DFT-LDA predicts that La<sub>2</sub>Sc<sub>4</sub>In<sub>3</sub>Ga<sub>3</sub> in I4/mmm has a density of states within about 0.4 eV of the Fermi energy of 0.704 states/eV per atom. HSE06 hybrid DFT predicts that hexagonal CuLa$_{3}$Se$_{7}$Sn in #173 (-3% uniaxial strain along [11-20]) has a calculated smallest valence-to-conduction band gap at the same k-point of 2.150 eV.